Computed values

crystal, symmetry, case, functional, result
GdRbTe4 (100) surface, "P4/nbm, tetragonal", 6.8 Å thick layer, HSEsol, calculated energy band gap 1.53 eV
Ga2BaGe2 (100) surface, "I4/mmm, tetragonal", 13.4 Å thick layer, WC, work function φ 3.77 eV
GdYCuO4, Cmcm, -, MACE-MPA-0 (machine-learned potential), arithmetic mean of the Voigt and Reuss shear moduli 60.02 GPa; VRH Young's modulus 158.9 GPa; frequency of the highest optical mode at Γ in the computed cell 562.7 cm-1; Poisson's ratio (Hill) 0.324; polycrystalline P-wave velocity 5.789 km/s; polycrystalline transverse sound velocity 2.953 km/s
Au6NiPd, "I4/mmm, tetragonal", -, DFT (r2SCAN), D(E) averaged from about 0.2 eV below to about 0.2 eV above EF 0.448 states/eV per atom; arithmetic mean of the Voigt and Reuss shear moduli 22.83 GPa; VRH Young's modulus 65.42 GPa; C11 191.0 GPa; C12 132.2 GPa; C13 159.6 GPa
SnIn5Sb3Te, "P1, triclinic", -, DFT (PBEsol), calculated energy band gap 0.00 eV
Pd5RuGeSi2, "Amm2, orthorhombic", -, MS1, D(E) averaged from about 0.4 eV below to about 0.4 eV above EF 0.463 states/eV per atom
IrSb2 (010) surface, "P21/c, monoclinic", 13.1 Å thick layer, MACE-MPA-0+D3(BJ) (machine-learned potential), surface energy σ 1.47 J m⁻²
ordered Ta0.75Nb0.25Rh3, "Im-3m, cubic", -, MS1, formation energy from the elements -0.65 eV atom⁻¹